DFT results

- Rb4HClBr2 (P2/m): DFT-PBEsol (remark: without LO-TO splitting) maximum zone-center phonon frequency (no LO-TO splitting) 450 cm-1
- Nb$_2$Ni$_3$ (Immm), in the Nb$_2$Pt$_3$ lattice: DFT-PBEsol (remark: without LO-TO splitting) maximum zone-center phonon frequency (no LO-TO splitting) 160 cm-1
- MgRhPdZn (F-43m): MACE-MPA-0 (machine-learned potential) (remark: without LO-TO splitting) maximum zone-center phonon frequency (no LO-TO splitting) 278 cm-1
- Be3Cd5S8 (R3m): PET-MAD-S 1.6 (machine-learned potential) (remark: without LO-TO splitting) maximum zone-center phonon frequency (no LO-TO splitting) 651 cm-1
- Pb$_2$Te$_3$ (R-3m): DFT (LDA) (remark: without LO-TO splitting) maximum zone-center phonon frequency (no LO-TO splitting) 115 cm-1
- Sr$_2$ZnS$_2$F$_2$ (P-4m2): DFT (r2SCAN) (remark: without LO-TO splitting) maximum zone-center phonon frequency (no LO-TO splitting) 348 cm-1
- PbZn$_3$TeSe$_3$ (Pm): hybrid DFT (HSE06) (remark: without LO-TO splitting) maximum zone-center phonon frequency (no LO-TO splitting) 218 cm-1
- Cu$_2$AsTe (P-6m2): MACE-MPA-0 (machine-learned potential) (remark: without LO-TO splitting) maximum zone-center phonon frequency (no LO-TO splitting) 186 cm-1
- TaCoCu$_4$ (F-43m), in the TaIrCu$_4$ lattice: PET-OMat-S (machine-learned potential) (remark: without LO-TO splitting) maximum zone-center phonon frequency (no LO-TO splitting) 385 cm-1
- Y2Pt2In (Immm): PET-OMat-S (machine-learned potential) (remark: without LO-TO splitting) maximum zone-center phonon frequency (no LO-TO splitting) 176 cm-1
- ZrPt$_2$Se$_6$ (P-3m1), at p = 8 GPa: r2SCAN+D3(BJ) (remark: without LO-TO splitting) maximum zone-center phonon frequency (no LO-TO splitting) 284 cm-1
- CdLa$_3$O (Pm-3m), [110] axis strained uniaxially by +1%: HSE12s (remark: without LO-TO splitting) maximum zone-center phonon frequency (no LO-TO splitting) 338 cm-1
- LuTi$_2$Ga$_4$ (I4/mmm), [001] axis strained uniaxially by +3.6%: PET-OMAD-S (machine-learned potential) (remark: without LO-TO splitting) maximum zone-center phonon frequency (no LO-TO splitting) 281 cm-1
- AgHg$_2$GaTe$_4$ (I-42m): DFT (LDA) (remark: without LO-TO splitting) maximum zone-center phonon frequency (no LO-TO splitting) 197 cm-1
- Ga2NP (R3m), +1.5% biaxial strain in the (0001) plane: DFT-PBEsol (remark: without LO-TO splitting) maximum zone-center phonon frequency (no LO-TO splitting) 614 cm-1
- Mg$_3$SeTe$_2$ (I-4m2): PET-MAD-S 1.6+D3(BJ) (machine-learned potential) (remark: without LO-TO splitting) maximum zone-center phonon frequency (no LO-TO splitting) 312 cm-1
- In$_5$As$_4$Sb (R3m), at p = 1.5 GPa: DFT (r2SCAN) (remark: without LO-TO splitting) maximum zone-center phonon frequency (no LO-TO splitting) 230 cm-1
- SrCa2Si (P4/mmm): PET-OMat-S (machine-learned potential) (remark: without LO-TO splitting) maximum zone-center phonon frequency (no LO-TO splitting) 194 cm-1
- Mg3SnSe4 (Cmmm): PET-OMAD-S (machine-learned potential) (remark: without LO-TO splitting) maximum zone-center phonon frequency (no LO-TO splitting) 275 cm-1
- LuBS$_3$ (C2/m): DFT-PBEsol (remark: without LO-TO splitting) maximum zone-center phonon frequency (no LO-TO splitting) 693 cm-1
- Ta$_3$Nb$_4$ (I4/mmm): DFT (r2SCAN) (remark: without LO-TO splitting) maximum zone-center phonon frequency (no LO-TO splitting) 202 cm-1
- Fr$_2$MoCuI$_6$ (Fm-3m), at p = 1.5 GPa: BEEF-vdW (remark: not the ground state; without LO-TO splitting) maximum zone-center phonon frequency (no LO-TO splitting) 160 cm-1
- Sn$_3$Si$_2$ (Imm2): PET-OMAD-S (machine-learned potential) (remark: without LO-TO splitting) maximum zone-center phonon frequency (no LO-TO splitting) 392 cm-1
- Sc$_2$SnSi$_3$O$_{11}$ (P1): r2SCAN+D3(BJ) (remark: without LO-TO splitting) maximum zone-center phonon frequency (no LO-TO splitting) 1079 cm-1
- Y6WO12 (R-3), +2.4% uniaxial strain along [0001]: DFT (r2SCAN) (remark: without LO-TO splitting) maximum zone-center phonon frequency (no LO-TO splitting) 781 cm-1
- VGaCo$_2$ (P4/mmm): DFT-PBEsol (remark: without LO-TO splitting) maximum zone-center phonon frequency (no LO-TO splitting) 286 cm-1
- Rh$_3$NiGa$_2$ (P-3m1): DFT (r2SCAN) (remark: without LO-TO splitting) maximum zone-center phonon frequency (no LO-TO splitting) 244 cm-1
- PbHg$_2$ZnSe$_4$ (Pm): PET-MAD-S 1.6 (machine-learned potential) (remark: without LO-TO splitting) maximum zone-center phonon frequency (no LO-TO splitting) 202 cm-1
- Li$_2$AgAsS$_4$ (I-42m): DFT (r2SCAN) (remark: without LO-TO splitting) maximum zone-center phonon frequency (no LO-TO splitting) 397 cm-1
- PbS$_2$ (lead(IV) sulfide) (Pnnm): PET-MAD-S 1.6 (machine-learned potential) (remark: without LO-TO splitting) maximum zone-center phonon frequency (no LO-TO splitting) 488 cm-1
- YAgSSe (R-3m): DFT (r2SCAN) (remark: without LO-TO splitting) maximum zone-center phonon frequency (no LO-TO splitting) 297 cm-1
- SrAsH (P21/m), -0.8% biaxial strain in the (010) plane: DFT-PBEsol (remark: without LO-TO splitting) maximum zone-center phonon frequency (no LO-TO splitting) 1861 cm-1